Calculated properties

Compound  Space group  Case  Method  Substitution energy [eV]
K2BC3N3  Fdd2  P substituting for N (5-fold site), 1 in 12  r²SCAN+D3(BJ)-ATM  2.14